DFT results

When a neutral vacancy on the oxygen sublattice (VO) (site 3 of 6) in MoO12W3 [P4] (32-atom cell, from the pure elements) is calculated with GGA-PBEsol, the E_form is 2.65 eV.
When the (110) surface plane of diamond cubic elemental tin (11.8 Å film, hydrogen-capped) is calculated with GGA-PBE, the distance between the slab's top and bottom atomic planes, not counting H is 9.264 Å and the minimum interatomic distance excluding H atoms is 2.850 Å.
We ran PBE+D3 on MgO2Pb [P4/nmm] and found that its atomic volume is 14.7 Å³ per atom.
When HfN8PbSi4 [P1] is calculated with r²SCAN, the hole effective mass (harmonic mean over directions) is 1.213 mₑ.
When arsenic on the sulfur site (AsS) in CCaNa4S [P-6m2] (1 in 4) is calculated with GGA-PBEsol, the substitution energy is 2.31 eV.
We ran r²SCAN on TiVO4 [Pc] (remark: doubtful: it includes the strain energy of another functional's geometry) and found that its formation energy per atom is -2.95 eV atom⁻¹.
When a sheet of Mo2S5Se3W2 [Cm] (2 layers) is calculated with r2SCAN+D3(BJ), the nearest-neighbor distance averaged over all atoms is 2.430 Å, the thickness d from the bottommost to the topmost atom is 9.823 Å and the avg. interlayer spacing is 6.368 Å.
We ran GGA-PBEsol on a (101) film of FeNi (about 10 Å thick, with Mn for the outermost Fe) and found that its magnetic moment per atom is 1.77 μB/atom.
We ran GGA-PBEsol on boron on the silicon site (BSi) (site 2 of 2) in GeO8Si3 [C2] (1 in 6) and found that its lattice parameter a is 6.981 Å, its b is 6.940 Å, its c-axis length is 6.784 Å and its average nearest-neighbor distance at the 4-coordinate dopant site is 1.458 Å.
When Cu2ScY [P4/mmm] is calculated with PET-OMAD-S (machine-learned potential), the atomic volume is 18.3 Å³ per atom.
We ran GGA-PBE on Al5CuMoW [P4/mmm] and found that its D(E) averaged from about 0.4 eV below to about 0.4 eV above E_F is 0.171 states/eV per atom.
We ran r²SCAN on the (11-20) surface plane of CN2Nb2W [P3m1] (4.4 Å film) and found that its electron work function is 4.04 eV.
We ran PBE+D3(BJ) on antimony on the selenium site (SbSe) (next to 3 Ta) in S2Se2TaW [P3m1] (12.5% Sb) and found that its lattice parameter a is 3.248 Å, its c-axis length is 12.70 Å, its average nearest-neighbor distance at the 3-coordinate dopant site is 2.947 Å and its relative change in volume per atom is 0.237 %.
When the (100) surface plane of Al4As5Ga [Imm2] (8.1 Å film) is calculated with PET-OMat-S (machine-learned potential), the surface energy is 0.68 J/m2.
When a (11-20) film of Al4As2PSb (about 8 Å thick (on the ordered crystal's own axes), with Bi for the outermost Sb) is calculated with r2SCAN+D4, the electron affinity (EA) is 4.07 eV.
When thallium on the indium site (TlIn) (site 2 of 2) in Al2In2KNa3 [P-4m2] (1 in 8) is calculated with PBE+D3, the D(E) averaged from about 0.4 eV below to about 0.4 eV above E_F is 0.226 states/eV per atom.